r2SCAN + SOC predicts that rubidium hexafluoroscandate (Rb3ScF6) [Fm-3m] has a SOC-induced valence-band spin splitting of 0.00 meV, a valence-band spin-splitting strength αv of 0.00 eV Å, a conduction band spin-splitting energy of 0.00 meV and a conduction-band spin-splitting constant α of 0.00 eV Å.